First-principles data

Crystal & Space group & System & Method & Remark & Result \\
\hline
SrPt2Zn3 & P6/mmm & +2.25% shear strain between [11-20] and [1-100] & DFT (r2SCAN) & without LO-TO splitting & highest zone-center phonon 219 cm⁻¹ \\
hexagonal CaZnAl & P$\bar{6}$2m, No. 189 & - & DFT (r2SCAN) & - & density 3.461 g/cm³; mean distance to the nearest neighbour 2.833 Å; lattice constant a 7.272 Å; lattice constant c 4.162 Å; mean distance from the Zn site to its 9 nearest neighbours 2.910 Å \\
tetragonal In$_{5}$P$_{4}$As & I$\bar{4}$, No. 82 & - & GFN1-xTB (tight binding) & - & shear modulus (Hill average) 23.19 GPa; Young's modulus (Hill average) 62.13 GPa; elastic constant C11 90.36 GPa; elastic constant C12 48.76 GPa; elastic constant C13 54.18 GPa; elastic constant C33 85.76 GPa \\
rhombohedral SrCaO$_{2}$ & R$\bar{3}$m, No. 166 & -4.5% biaxial strain parallel to (11$\bar{2}$0) & AM05 & - & calculated band gap 3.06 eV \\